First-principles data

1. rock-salt MgO, Va_{Mg}-N_{O} associate, charge 0, spin 1/2, about Cs symmetry, nucleus: Mg with 5 O at 2.01 to 2.09 Å, 2.82 Å from the atom with the most spin: PBEsol on HSE06 geometries (remark: this charge is never the stable one; the isotropic part lacks core polarization) isotropic ²⁵Mg hyperfine coupling a -0.49 MHz, axial ²⁵Mg hyperfine coupling b (A∥ = a + 2b) -0.28 MHz